Computed values

crystal, symmetry, case, theory, remark, surface energy [J/m2]
CaPdAs2, Cmcm, "(001) surface, 9.3 Å thick film", optB88-vdW, doubtful: it includes the strain energy of another functional's geometry, 0.77
RuIn3, Pnma, "(100) surface, 7.3 Å film", DFT (r2SCAN), -, 1.25
IrRhPd, P-3m1, "(10-10) surface, 7.0 Å thick film", HSE03, doubtful: it includes the strain energy of another functional's geometry, 2.31
YbCeSe3, Cmcm, "(100) surface, 4.0 Å film", PET-OMat-S (machine-learned potential), -, 0.43
Ca2LaIr, Pnma, "(100) surface, 11.3 Å thick film", vdW-DF-cx, -, 1.21
ZrTiMoPd, F-43m, "(110) surface, 4.5 Å thick film", DFT (PBEsol), -, 2.00
Nb5Al, Cmmm, "(010) surface, 20.4 Å film", hybrid DFT (HSE06), doubtful: it includes the strain energy of another functional's geometry, 2.64
Pt2CuGa, I4/mmm, "(100) surface, 4.0 Å thick film", DFT (r2SCAN), -, 1.80
La2Rh3Ge, P6_3/mmc, "(10-10) surface, 14.6 Å thick film", hybrid DFT (HSE06), doubtful: it includes the strain energy of another functional's geometry, 1.21
TaMoSi, Ima2, "(010) surface, 6.0 Å thick film", DFT (PBEsol), -, 3.15
HfAuAg, P4/mmm, "(110) surface, 5.0 Å thick film", DFT (PBEsol), -, 1.33
W2CoPt, I4/mmm, "(100) surface, 9.4 Å thick film", r²SCAN+rVV10, -, 3.69
CsBaIrH6, F-43m, "(110) surface, 11.7 Å film", MACE-MPA-0 (machine-learned potential), -, 0.23
Fe2Mo, P6_3/mmc, "(10-10) surface, 12.0 Å thick film", vdW-DF2, doubtful: it includes the strain energy of another functional's geometry, 2.39
Sc3Ir2Co, P-3m1, "(10-10) surface, 3.9 Å film", hybrid DFT (HSE06), doubtful: it includes the strain energy of another functional's geometry, 2.10
GdFe2B2, I4/mmm, "(100) surface, 5.4 Å thick film", hybrid DFT (HSE06), doubtful: it includes the strain energy of another functional's geometry, 2.06
Al3B2P4As, Cm, "(010) surface, 7.1 Å thick film", hybrid DFT (HSE06), -, 0.89
Hf2ZnIn, P4/mmm, "(110) surface, 6.4 Å thick film", HISS, doubtful: it includes the strain energy of another functional's geometry, 1.63
Au5Zn2Al2, C2/m, "(001) surface, 10.4 Å film", HSE12s, doubtful: it includes the strain energy of another functional's geometry, 0.67
Zr2VMnGe2, P-4m2, "(001) surface, 21.2 Å thick film", PET-OMat-S (machine-learned potential), -, 1.51
Ti5Cu, Cmmm, "(100) surface, 4.0 Å thick film", SevenNet-0 (machine-learned potential), -, 1.56
In3Al2As4Sb, Imm2, "(010) surface, 8.5 Å film", PBEsol+D3, doubtful: it includes the strain energy of another functional's geometry, 0.77
TiVRuSn, F-43m, "(110) surface, 4.4 Å thick film", DFT (PBEsol), -, 1.90
CaMgGe, Pnma, "(001) surface, 12.4 Å thick film", DFT (PBEsol), -, 0.91